{"formula": "rhombohedral Mg2GeSiO6", "sg": "R3", "case": "neutral Ge vacancy (V_{Ge}), 40-atom supercell, elemental reference states", "xc": "LDA", "remark": "doubtful: it includes the strain energy of another functional's geometry", "formation enthalpy [eV]": 11.02}
{"formula": "Sr2FeO3Cl", "sg": "P4/nmm", "case": "(100) surface, 9.7 Å film", "xc": "r²SCAN", "remark": "not the ground state", "WF [eV]": 3.06}